{"formula": "Cs8TeSe3", "sg": "I4/mmm", "xc": "diffusion Monte Carlo on cohesion (with LDA's fixed nodes, against r2SCAN)", "DMC correction to E_coh [eV atom⁻¹]": 0.13}